Compound  Space group  Theory  Polycrystalline transverse sound velocity [km s⁻¹]  Debye temperature from elastic constants [K]
SnSi2GeO8  P-1, no. 2  MACE-MPA-0 (machine-learned potential)  5.158  804.3
Fe4SbAs3S4  P1, no. 1  PET-OMat-S (machine-learned potential)  3.953  528.0
Sc2GaAlN4  Cm, no. 8  r2SCAN  5.336  812.1
Y4In3Cu  Im-3m, no. 229  r2SCAN  2.265  256.0
K2O6BrCl  R3m, no. 160  LDA  2.335  312.6
HfTiN2  P4/mmm  r2SCAN  4.297  643.9
HfZrCoNi3Si4  P2  SevenNet-l3i5 (machine-learned potential)  2.731  383.3
HfTiTa4Nb2C8  P-1, no. 2  SevenNet-l3i5 (machine-learned potential)  3.849  567.1
HfZrTi2Ge4Si4  C222, no. 21  PET-OMAD-S (machine-learned potential)  3.591  471.4
Mg2Li3NiIn2  P-4m2, no. 115  SevenNet-l3i5 (machine-learned potential)  1.993  256.1
GaAlAsP  I212121, no. 24  r2SCAN  3.587  425.7
Be2Zn6S6TeSe  Pm, no. 6  SevenNet-l3i5 (machine-learned potential)  2.562  312.8
Zn4TeSe2S  P-42m, no. 111  Stillinger-Weber (force field)  2.550  296.1
La2TeSO2  Aem2  MACE-MPA-0 (machine-learned potential)  2.247  270.1
GaAlNP  P2221  PBE  4.117  546.0
Ir3Ni2PtCu3  P31m, no. 157  PET-OMat-S (machine-learned potential)  2.498  352.2